Simulation summary

crystal  symmetry  case  functional  remark  formation energy [eV/atom]  experimental value
Pd2InSb  P21/c  -  r²SCAN  -  -0.51  -
AsO8PSc2  Amm2  -  r²SCAN  -  -2.80  -
BLa2NiPd4Pt  I4mm  -  r²SCAN  -  -0.71  -
AuBa4Rh  P4/mmm  -  r²SCAN  -  -0.39  -
Au5Pd4Sc  P-1  -  WC  doubtful: it includes the strain energy of another functional's geometry  -0.39  -
AlBSb2  I-42d  -  LAK  doubtful: it includes the strain energy of another functional's geometry  0.33  -
Sb2SiTe4  R-3m  freestanding sheet, 1L  LDA  doubtful: it includes the strain energy of another functional's geometry  0.01  -
Al6CoNi3W6  P-6  -  r²SCAN  -  0.08  -
IrTiZn2  P2_1/m  -  rVV10  doubtful: it includes the strain energy of another functional's geometry  -0.41  -
BaCu2P2  I4/mmm  -  MACE-MPA-0 (machine-learned potential)  -  -0.52  -
Ag2InSr2  C2/c  -  MS-B86bl  doubtful: it includes the strain energy of another functional's geometry  -0.37  -
Mg3Cd5Si4  P-43m  -  PET-OMAD-S (machine-learned potential)  -  0.04  -
CaPb  P4/mmm  -  PET-OMat-S (machine-learned potential)  -  -0.53  formation enthalpy = -119.7 kJ/mol
AuCuSr2  P2_1/m  -  LDA  doubtful: it includes the strain energy of another functional's geometry  -0.40  -
As2KNaPd  Cmcm  -  vdW-DF2  -  -0.54  -
ordered CuSbSe0.25S0.75Te  Pm  -  r2SCAN+D3(BJ)  doubtful: it includes the strain energy of another functional's geometry  -0.11  -
Ca3LaNi8  R3m  -  r²SCAN  -  -0.17  -
Ge3MoNi2  Pmc2_1  -  HSE06  doubtful: it includes the strain energy of another functional's geometry  -0.28  -
In4La3Mg2  C2/m  -  r2SCAN+SOC  doubtful: it includes the strain energy of another functional's geometry  -0.57  -
Ag2AuPt  R-3m  -  r2SCAN+rVV10  doubtful: it includes the strain energy of another functional's geometry  -0.06  -
BiLaO4  I4_1/a  -  mBEEF  doubtful: it includes the strain energy of another functional's geometry  -2.21  -
BiPdSe  P2_13  -  PBEsol  -  -0.40  -
Mo5NbTi2  I4/mmm  -  r²SCAN  -  -0.09  -
LaOSe  Cmce  -  r²SCAN  doubtful: it includes the strain energy of another functional's geometry  -2.87  -